* W(110) + (2×1)-O(3-fold hollow) at θ = 1/2, reaction Hf(NMe2)4 → C8H23HfN4* + H* (by C-H scission, on the surface's metal atoms; Hf(NMe2)4 = tetrakis(dimethylamido)hafnium) at a full inhibitor layer of (dimethylamino)trimethylsilane (bound by SiMe3(NMe2) → SiC3H9* + C2H6N*; 1.2 per nm²), 1.70 nm² cell: r²SCAN+rVV10 length of the reacting C–H bond in the transition-state structure 1.79 Å, length of the reacting H–W bond in the transition-state structure 1.92 Å, length of the reacting C–W bond in the transition-state structure 3.46 Å
* amorphous HfO2 bearing 6.7 fluorine atoms per square nanometer, reaction F* + HfCl4 → Cl* + HfFCl3 at a full inhibitor layer of aniline (bound by aniline → aniline*; 3.3 per nm²), 1.19 nm² cell: r²SCAN+rVV10 (remark: not checked against measurements; one patch of a glass that a learned potential made; the slab has a lower form) adsorbed-product state energy with respect to the isolated reactants -0.62 eV, reaction energy including product desorption, relative to the separated reactants -0.01 eV
* pristine Cu(100), reaction HfCl4 → HfCl3* + Cl* at a full inhibitor layer of butanethiol (bound by BuSH → C4H9S* + ½ H2; 5.9 per nm²), 1.01 nm² cell: r²SCAN+rVV10 (remark: an inhibitor lifts off the surface, over an unknown barrier; includes a rearrangement of the surface; the inhibitors move aside, over an unknown barrier) length of the reacting Hf–Cl bond in the transition-state structure 3.16 Å, length of the reacting Cl–Cu bond in the transition-state structure 2.30 Å
* bare TiN(100), reaction C4H7O2* → C4H7O* + O* at a full inhibitor layer of butanoic acid (bound by nPrCOOH → C4H7O2* + ½ H2; 5.6 per nm²), 1.78 nm² cell: transition-state theory on r²SCAN+rVV10 (remark: this method missed its lab check on layers' densities and losses; faster ways of decomposing weren't searched; the loss may only thin the layer; the product can fall back, so it assumes a further step that takes 1 s; the products may lie far above their lowest places; with estimated vibrations) log10 of the net rate per site in s⁻¹ at 150 °C, ignoring competing reactions -24.4, log10 of the net rate per site in s⁻¹ at 250 °C, ignoring competing reactions -19.7, log10 of the net rate per site in s⁻¹ at 350 °C, ignoring competing reactions -16.6, log10 of the net rate per site in s⁻¹ at 450 °C, ignoring competing reactions -14.3
* pristine Ru(0001), bis(ethylcyclopentadienyl)ruthenium adsorbed on a full inhibitor layer of (diethylamino)trimethylsilane (bound by SiMe3(NEt2) → SiC7H18N* + ½ H2; 1.9 per nm²), 1.57 nm² cell: rev-vdW-DF2//r²SCAN+rVV10 (remark: not checked against measurements) molecular ΔE_ads (negative for binding) -0.55 eV
* methylated amorphous SiO2 (a model of SiOCH), with 2.8 Si-CH3 and 1.4 OH per nm², carrying the product of Mo(CO)6 → Mo(CO)5* + CO, reaction Mo(CO)5* + H2 → Mo(CO)5(H2) (which leaves the surface), 1.45 nm² cell: optB88-vdW//r²SCAN+rVV10 (remark: not checked against measurements; one patch of a glass that a learned potential made; the slab may have a lower form) activation barrier from the adsorbed state 0.51 eV, ETS − E(separated reactants) 0.35 eV, adsorbed-product state energy with respect to the isolated reactants 0.00 eV, reaction energy including product desorption, relative to the separated reactants 0.61 eV, E_des of the gaseous product 0.62 eV
* bare Co(0001), tricarbonyl(trimethylenemethane)ruthenium adsorbed on a full inhibitor layer of trimethoxy(propyl)silane (bound by Si(nPr)(OMe)3 → SiC6H15O3* + ½ H2; 1.4 per nm²), 1.47 nm² cell: transition-state theory on r²SCAN+rVV10 (remark: not checked against measurements; it binds more strongly between the inhibitors; with estimated vibrations) log10[k_des,mol (s⁻¹)] at 150 °C 12.4